DFT results

| Crystal | Space group | Theory | Remark | Result |
|---|---|---|---|---|
| Os (0001) in contact with SnO$_{2}$ (101) | - | r²SCAN+rVV10 | this method failed a lab check: a work of adhesion's change between two substrates | work of separation W$_{sep}$ 2.40 J/m^2; adhesion energy W$_{ad}$ (capped at twice the metal's surface energy) 2.40 J/m^2; contact angle (CA) 110 deg |
| GaS monolayer in contact with Nb$_{2}$CS$_{2}$ | - | r²SCAN+rVV10 | - | W$_{ad}$ (unrelaxed) 0.265 J/m^2; sheet-to-surface distance 3.37 Å; work function Φ of the contact 5.65 eV; vacuum-level shift ΔE$_{vac}$ upon sheet adsorption -0.144 eV |
| NbAs (101)/SiSe$_{2}$ (010) | - | r²SCAN+rVV10 | - | shortest distance across the interface 2.58 Å; interfacial dipole shift -0.199 eV |
| Bi$_{2}$GaLa (20-21) | No. 191 | r²SCAN+rVV10 | - | E$_{surf}$ 0.84 J/m^2 |
| TiN (100)/CoCr$_{2}$O$_{4}$ (100) | - | r²SCAN+rVV10 | - | shortest distance across the interface 1.83 Å; interfacial dipole shift -3.03 eV |
| Ca (110)/SiGe (110) | - | r²SCAN+rVV10 | this method failed a lab check: work of separation | work of separation W$_{sep}$ 2.72 J/m^2 |
| monolayer ZrSe3 on NiAl(110) | - | r²SCAN+rVV10 with HSE06 band edges | the sheet didn't stay whole; this method failed a lab check: a barrier's change between two contacts, against spectra | electron injection barrier 0.209 eV; hole injection barrier 1.02 eV |
| KO (110) grown on Ca$_{4}$Sb$_{2}$O (001), lattice match 2 | - | r²SCAN+rVV10 with HSE06 band edges | - | valence band offset of KO with respect to Ca$_{4}$Sb$_{2}$O -2.57 eV; conduction band offset of KO with respect to Ca$_{4}$Sb$_{2}$O 0.303 eV |